We ran BLYP on Fe2CoAl (P4/mmm) and found that its density of states N(E) averaged over approximately EF ± 0.2 eV is 0.915 states/eV per atom, its ⟨vF⟩ is 2.494 10⁵ m/s, its spin polarization around the Fermi energy is -59.64 % and its highest spin moment of any atom is 1.976 Bohr magnetons.

When the (110) orthorhombic CoPd2Ni surface (Pmm2, No. 25) (10.6 Å thick layer) is calculated with GGA-PBEsol, the density of states N(E) averaged over approximately EF ± 0.2 eV is 1.212 states/eV per atom, the spin polarization around the Fermi energy is -69.86 % and the highest spin moment of any atom is 2.033 Bohr magnetons.

We ran r2SCAN meta-GGA on the (11-20) trigonal Co2Pd surface (P-3m1, No. 164) (3.9 Å thick layer) and found that its density of states N(E) averaged over approximately EF ± 0.2 eV is 0.946 states/eV per atom, its spin polarization around the Fermi energy is -71.60 % and its highest spin moment of any atom is 2.122 Bohr magnetons.

We ran PW91 on the (001) orthorhombic TaW2 surface (Fmmm, No. 69) (6.8 Å thick layer) and found that its density of states N(E) averaged over approximately EF ± 0.2 eV is 0.919 states/eV per atom.

When the (110) C54 TiSi2 surface (Fddd, No. 70) (8.2 Å thick layer) is calculated with GGA-PBEsol, the density of states N(E) averaged over approximately EF ± 0.2 eV is 0.563 states/eV per atom.

When a (001) thin film of MnP (t ≈ 9 Å, outermost P atoms replaced with Sb) is calculated with RPBE, the density of states N(E) averaged over approximately EF ± 0.2 eV is 0.644 states/eV per atom, the spin polarization around the Fermi energy is -30.51 % and the highest spin moment of any atom is 2.759 Bohr magnetons.

We ran GGA-PBEsol on hexagonal ZrN (P6_3/mmc, No. 194) and found that its density of states N(E) averaged over approximately EF ± 0.2 eV is 0.256 states/eV per atom.

When the (100) monoclinic Ti3Ta2NbC6 surface (C2/m, No. 12) (14.0 Å thick layer) is calculated with GGA-PBE, the density of states N(E) averaged over approximately EF ± 0.2 eV is 0.365 states/eV per atom.